Simulation summary

r2SCAN gives MoRhPt (I4mm) an average DOS within approximately ±0.4 eV of the Fermi level of 0.737 states/eV per atom.

HSE06 predicts that the neutral Co vacancy (V(Co)) in Al2CoTi (P4/mmm) (32-atom cell) has an average DOS within approximately ±0.4 eV of the Fermi level of 0.419 states/eV per atom.

r2SCAN+SOC predicts that Ru2SrBGe2 (P4/mmm) has an average DOS within approximately ±0.4 eV of the Fermi level of 0.367 states/eV per atom.

r2SCAN+SOC gives a Bi dopant on a Ca site (Bi(Ca)) in CuCa2O3 (Immm) (1 in 10) an average DOS within approximately ±0.4 eV of the Fermi level of 0.181 states/eV per atom.